Computed values

Co9 Hf2 Zr1 [R3̄m, #166] by r2SCAN → a-axis length 4.721 Å, c 23.35 Å, ρ 10.82 g/cm^3, mean NN distance 2.444 Å
Cs1 O2 Y1 [P6₃/mmc, #194], external pressure of 10 GPa by HSE06+BSE → index of refraction n at a wavelength of 589 nm accounting for electron-hole attraction 2.145
Ge1 Pb3 Sn4 [P3m1, #156] by MACE-MPA-0 (machine-learned potential) → elastic stiffness coefficient c44 9.95 GPa, VRH Poisson's ratio 0.360, speed of sound (longitudinal, polycrystalline) 2.653 km/s, aggregate shear-wave velocity V_S 1.242 km/s, Θ_D (elastic) 125.7 K
Ga2 In2 S1 Te3 [Fmm2, #42] by vdW-DF2 → calculated E_g 0.00 eV
Fe1 Ir1 Ni1 Ta1 [Pmmm, #47] by r2SCAN → ΔH_f -0.37 eV atom⁻¹
Ge1 Rh4 Sc2 Zn1 [R3̄m, #166] by r2SCAN+rVV10 → cell volume per atom 14.6 Å^3/atom
S1 Te1 Ti1 [P3m1, #156], biaxial ε_∥ = +2.4%, (0001) plane by HSE03 → calculated E_g 0.00 eV
Bi4 Ge1 Se7 [P3̄m1, #164] by HSE06 → calculated lowest direct bandgap 0.853 eV
Mg1 N2 Ti1 [I4̄2d, #122] by MACE-MPA-0 (machine-learned potential) (remark: without LO-TO splitting) → highest Γ-point phonon frequency 742 cm⁻¹
Hf1 O8 Ti3 [C2/m, #12] by PBEsol (remark: doubtful) → CBM effective mass 0.91 mₑ
Al4 As1 Ga8 P1 Sb10 [Cm, #8] by r2SCAN → ΔH_f -0.25 eV atom⁻¹
Au1 Cl3 Co1 [Cmc2₁, #36] by PBEsol+DMFT → largest screened d-shell local moment in the paramagnetic phase 2.872 Bohr magnetons, instantaneous d-shell moment (maximum over sites) 2.897 Bohr magnetons
Ge1 I4 K2 [I4/mmm, #139] by PET-OMAD-S (machine-learned potential) → ΔH_f -1.08 eV atom⁻¹
Nb2 O5 [Pmma, #51], biaxial ε_∥ = -2%, (001) plane by r2SCAN → a-axis length 7.218 Å, lattice parameter b 3.761 Å, c 6.261 Å, ρ 5.193 g/cm^3, mean NN distance 1.909 Å, shortest O–neighbor distance in the first coordination shell 1.881 Å [experiment: unstrained Nb2 O5 (phase not stated): density 4.47 g/cm³ (given as specific gravity)]
Mg4 Pb1 S1 Se4 [R3m, #160], cell parameters taken from PbCd₄SSe₄ by r2SCAN → calculated lowest direct bandgap 2.147 eV
NiZrGeAs [P4/nmm], at 8 GPa by MACE-MPA-0 (machine-learned potential) → cell volume per atom 15.5 Å^3/atom